With DFT-PBEsol, we obtain for monoclinic La2Pt2SbAs (C2/m) (remark: doubtful: the cell and its end members may not have kept one structure) an E_mix (ref. LaPtAs and LaPtSb, both P63/mmc) of 6.454 meV/atom.